## clean (2×1)-reconstructed Si0.5Ge0.5(001) under −2.0% epitaxial strain, matched to Si, reaction SiH2Cl2(g) → SiHCl2* + H* (dissociative adsorption) at the two atoms of one dimer (bare Ge and bare Ge), 2.36 nm² cell
r²SCAN+rVV10 results
remark: one random arrangement of the alloy
length of the newly formed Si-Ge bond in the product: 2.36 Å
length of the newly formed H-Ge bond in the product: 1.54 Å